Computed values

Within r2SCAN, a substrate-free layer, 1.12 nm thick, parallel to the (100) plane of CTa in Fm-3m (5-layer slab at 300 K, current in the [011] direction, from site projections within atomic spheres) is found to have a fraction of the ballistic conductance carried by layer 1 from the top (Ta/C) of 19.4 %, a fraction of the ballistic conductance carried by layer 2 from the top (Ta/C) of 21.2 % and a fraction of the ballistic conductance carried by layer 3 from the top (Ta/C) of 18.8 %. Within a mean-field microkinetic model on optB88-vdW//rev-vdW-DF2 (worse than guessing on published processes), thermal ALD of NiAl on Al-terminated NiAl(100) from NiCp(NO), then AlCl3, then H2 (doses: 10 Pa for 2 s then 100 Pa for 10 s then 100 Pa for 10 s, with 5 s purges) (remark: this model missed its lab check; growth from the precursor alone may be false; the precursor already loosens a ligand as it lands; the model has no sink for the precursor's carbon, so any that stays limits growth; saturation is unsure, as dense layers rebuild the surface; no growth of NiAl, with solid AlN favoured; that may be false, as this functional puts deposition too far uphill; not yet steady) is found to have a net Al deposition per ALD cycle at 300 °C of 0.018 atoms/nm² and a net Ni deposition per ALD cycle at 300 °C of 0.017 atoms/nm². Within optB86b-vdW on r2SCAN geometries, Pt diffusing by the vacancy mechanism in Si2Ti in Cmcm (Ti-site substitution plus Ti vacancy, a < c < b cell convention) (remark: the same calculation in r2SCAN missed its lab check) is found to have an activation energy for diffusion with a frozen-in vacancy concentration of 3.52 eV. The etch step (*N)(*O)2Si(NH2) + HF(g) + NH3(g) → (*N)(*O)SiF(NH2) + *OH + NH3(g) (HF breaking the Si-O back bond, with NH3 as the proton's relay) on amorphous Si2N2O with 1.7 × 10¹⁴ NH2/cm², 3.4 × 10¹⁴ OH/cm² and 3.4 × 10¹⁴ NH/cm² (Si site, starting coordination 2 O (1.63, 1.64 Å) + 2 N (1.71, 1.72 Å), rupture of the 1.63 Å bond, lateral cell area 1.18 nm²) was studied in HSE06-D3(BJ)//r2SCAN+rVV10 (remark: r2SCAN+rVV10 missed its lab check on barriers; a higher saddle may lie on the way; its edge-sharing tetrahedra may be unusually reactive; one patch of a glass that a learned potential made; one site of one small amorphous model; the saddle covers only a later part of the step; the saddle covers only part of the step; the surface is metastable, as it has a lower form), where its activation energy of the reverse reaction starting from the adsorbed products equals 0.64 eV. A C atom (in C9H24N3Zr; bonded to 3 H and N; C-N 1.45 Å) of reacted Zr(NEtMe)4 (split into C9H24N3Zr (on O and Si) and C3H8N (on Si)) on dried amorphous SiO2 substrate with exposed, strained silicon sites and 1.4 × 10¹⁴ free OH groups per cm² (adsorbed at an areal density of 0.69/nm²) was studied in HSE06 ΔSCF on r2SCAN+rVV10 geometries (remark: not checked against measurements; one small patch, and a learned potential made the glass; the surface is metastable, as it has a lower form; other products may be lower), where its ΔBE C 1s vs. isolated Zr(NEtMe)4 molecule (C bonded to 3 H and N, 4-atom average) equals -0.70 eV. Within PBEsol, BN in P6_3mc (wurtzite, (0001)[1-100] shear, all other stress components relaxed) (remark: past the first instability in r2SCAN) is found to have a true shear stress τ at γ = 28% of 70.5 GPa and a true shear stress τ at γ = 29.8% of 71.3 GPa. Within r2SCAN, the H–Al complex (H_i–Al_Zn) in SeZn (charge 0, C3v symmetry, atom: the defect's Al, with 1 H and 4 Se as neighbours) is found to have an Einstein frequency along the stiffest axis (all other atoms fixed) of 334 cm-1, an Einstein wavenumber along the intermediate principal axis (all other atoms fixed) of 325 cm-1 and a single-atom vibrational frequency in the softest direction with all other atoms frozen of 325 cm-1. Within PBEsol with a finer k-mesh on r2SCAN+rVV10 geometries, a shorted FeCAP made of (001)-oriented Pca21 Hf0.5Zr0.5O2 and (111)-oriented, titanium-terminated TiN electrodes (8 cation planes thick, ordered alloy, rock-salt TiN strained to the film, abrupt single-domain model, polarization relative to cubic fluorite, Mo in place of the metal of the electrode's first plane at the top interface, polarized away from the top interface) (remark: the same calculation in HSE06 missed its lab check; the film became distorted at an interface) is found to have an E_C − E_F at the interface that the polarisation points away from of 1.15 eV, an electron Schottky barrier height with polarization pointing toward the interface of 0.31 eV, a hole barrier height for polarization directed away from the interface of 2.85 eV and a hole Schottky barrier height with polarization pointing toward the interface of 3.69 eV.